Calculations on an O atom (bonded to 3 In; 1.59 Å from the defect) at interstitial H (charge -1; as a hydroxyl; nearest metals Ga at 2.5 Å, In at 2.6 Å, In at 2.8 Å, In at 2.8 Å and In at 3.1 Å) in amorphous InGaZnO4 of low density (5.24 g/cm³) with HSE06 on r2SCAN geometries (remark: such values missed their lab check; a learned potential made the glass; metals trap two of the electrons, and in HSE06 such forms are almost never as stable as charge +1) yield a quadrupole coupling C_Q of ¹⁷O of 1.99 MHz.